| Compound | Symmetry | System | Functional | Remark | Isotropic ²⁷Al hyperfine coupling a [MHz] | Axial ²⁷Al hyperfine coupling b (A∥ = a + 2b) [MHz] |
|---|---|---|---|---|---|---|
| α-Al2O3 | - | pair made of a magnesium-on-aluminum substitution and a zinc-on-aluminum substitution, charge +1, spin 3/2, about C1 symmetry, nucleus: Al with 6 O at 1.83 to 1.99 Å, 6.6 Å from the atom with the most spin | DD-PBE0 on HSE06 geometries | the isotropic part lacks core polarization | -8.46 | 0.41 |
| wurtzite AlN | P63mc | Sc on Al's site next to a vacancy of Al, charge 0, spin 3/2, about Cs symmetry, nucleus: Al with 4 N at 1.87 to 1.89 Å, 1.87 Å from the atom with the most spin, mean of 2 alike, the lower in isotropic coupling's size of 2 such | r2SCAN on HSE06 geometries | the isotropic part lacks core polarization | -8.94 | 0.31 |